{"compound": "Sn2SSe3", "space_group": "R-3m", "method": "rev-vdW-DF2", "volume [Å3/atom]": 26.1}
{"compound": "GaZr2C", "space_group": "R3m", "system": "point defect Li_Ga, sublattice concentration 1/7", "method": "DFT-PBEsol", "density of electronic states g(E) within roughly 0.4 eV on either side of the Fermi level [states/eV per atom]": 0.516}
{"compound": "Mo8W3Nb", "space_group": "Cmmm", "method": "DFT-r2SCAN", "a-axis lattice constant [angstrom]": 4.480, "unit cell dimension b [angstrom]": 9.482, "c lattice constant [angstrom]": 8.972}
{"compound": "Pd5Fe", "system": "(010)-oriented slab, thickness ~11 Å, Cu replacing the outermost Pd atoms", "method": "DFT-HSE06", "vacuum work function [eV]": 4.11}
{"compound": "PbAgSeF", "space_group": "P4/nmm", "system": "(101) surface, 11.2-Å-thick slab", "method": "DFT-PBEsol", "surface energy γ [J/m2]": 0.48}
{"compound": "InGaSe3", "space_group": "Cc", "system": "(010) surface, 11.9 Å film", "method": "r2SCAN+D3(BJ)-ATM", "E_vac − E_CBM [eV]": 4.39}
{"compound": "InMgBr3", "space_group": "Pnma", "system": "(001) surface, 22.7-Å-thick slab", "method": "HSE06@PBE", "calculated energy gap [eV]": 2.64}
{"compound": "In4AgZr5", "space_group": "P4/mmm", "system": "(110) surface, 8.8-Å-thick slab", "method": "r2SCAN+rVV10", "vacuum work function [eV]": 3.96}
{"compound": "InSbSSe2", "space_group": "P3m1", "system": "isolated sheet, 2 layers thick", "method": "DFT (LDA)", "remark": "doubtful", "E_vac − E_CBM [eV]": 4.45}
{"compound": "VZnF5", "space_group": "C2/c", "system": "point defect Va_F (q = 0) (site 2 of 3), 28-atom supercell", "method": "DFT-PBEsol", "calculated max. energy gap near EF [eV]": 0.483, "calculated energy separation between the highest filled and lowest empty states [eV]": 0.000}
{"compound": "In5As2Sb3", "space_group": "C2/m", "system": "point defect v_In (q = 0) (site 3 of 3), 30-atom simulation cell, with respect to the elemental phases", "method": "PET-OMat-S (machine-learned potential)", "energy of formation [eV]": 0.37}
{"compound": "Ag4Rb2S3", "space_group": "C2/m", "system": "point defect I_S (site 3 of 3), sublattice concentration 1/12", "method": "SG4", "remark": "doubtful: it includes the strain energy of another functional's geometry", "substitutional energy [eV]": 0.48}